We ran LDA on germanium selenide (F-43m) (remark: doubtful: it includes the strain energy of another functional's geometry) and found that its relative energy vs. the R3m polymorph is 367.2 meV atom⁻¹.
When chalcopyrite copper indium diselenide (-3% uniaxial strain parallel to [001]) is calculated with revPBE+D3, the ΔE vs. the undeformed cell is 2.170 meV atom⁻¹ and the axial stress under uniaxial loading (tensile positive) is -0.880 GPa.
We ran r²SCAN on TaWNi6 (P-6m2) ((0001) plane strained biaxially by -0.8%) and found that its D(E) averaged from about 0.2 eV below to about 0.2 eV above E_F is 0.527 states/eV per atom, its ΔE vs. the undeformed cell is 2.501 meV atom⁻¹ and its average in-plane normal stress (+ tensile, − compressive) is -4.277 GPa.
When WMo3Te8 (Imm2) (+2% biaxial strain in the (010) plane, other dimensions held) is calculated with r2SCAN+rVV10, the electron band mass is 0.78 mₑ.